* YPt4Ge, (001) film, about 14 Å thick (on the ordered crystal's own axes): WC workfunction 3.6 eV
* orthorhombic Ni₅Pt₂Fe (Cmmm), neutral Pt antisite on the Fe site (Pt_{Fe}), supercell of 32 atoms: r²SCAN mean radial displacement of the defect's first coordination shell (positive outward) 0.039 Å, largest host-atom relaxation distance 0.063 Å
* Fe2Co (P-6m2), (11-20) surface, 6.1 Å film: PBEsol (remark: doubtful) total magnetic moment per atom 1.6 μB per atom
* orthorhombic Rh₃Ir₅ (Cmmm), neutral Rh vacancy defect (Vac_{Rh}) (next to 8 Ir and 4 Rh), supercell of 32 atoms: r²SCAN+SOC density of electronic states g(E) within roughly 0.4 eV on either side of the Fermi level 1.038 states/eV per atom
* orthorhombic Zn₈Cu₃Sr₃ (Immm): HISS density of electronic states g(E) within roughly 0.4 eV on either side of the Fermi level 0.356 states/eV per atom
* tetragonal SiO₂ (I4̄2d), Pb substituting for Si (Pb_{Si}), 1 of 16 replaced: r²SCAN+rVV10 energy of substitution 7.8 eV
* HfSHBr, Ta substituting for Hf (Ta_{Hf}) in a sheet, 1 of 9 replaced: PBEsol (remark: doubtful) workfunction 4.7 eV
* monoclinic Lu₂Si₂O₇ (P2₁/c), (010) face, 10.6 Å thick film: HISS ionization potential 8.5 eV
* tetragonal BiAgOSe (P4/nmm): PBEsol electron band mass 0.15 m₀
* CsCl-type CoSi (Pm-3m), Mg substituting for Co, 1 in 16: r²SCAN density of electronic states g(E) within roughly 0.4 eV on either side of the Fermi level 0.515 states/eV per atom, spin polarization around the Fermi energy -55.02 %, total spin magnetic moment of the cell 12.67 μ_B, maximum spin magnetic moment on a single atom 0.985 μ_B
* SrGaAlSe4 (P4/nbm): r²SCAN V/N 27 A^3/atom
* In7GaSe4S4 (P3m1), I substituting for S (site 2 of 4), 1 in 12: r²SCAN+D3(BJ) energy of substitution 1.6 eV
* rhombohedral NbCaO₃ (R3c), (112̄0) face, 5.6 Å thick film: r²SCAN+D3(BJ)-ATM surface formation energy 1.4 J m-2
* Rb2Hg2SnI4 (I4/mmm), (101) surface, 6.3 Å film: rMS-RPBEl electron affinity 3.4 eV
* tetragonal NiCo₅S₈ (I4̄m2), neutral Co vacancy defect (Vac_{Co}) (6-fold site), 28 atoms per supercell, pure elements as reference: r²SCAN formation energy E_f 2.5 eV
* monoclinic Cu₄Ni₃ (C2/m), (001) face, 5.2 Å thick film: PBEsol surface formation energy 2.3 J m-2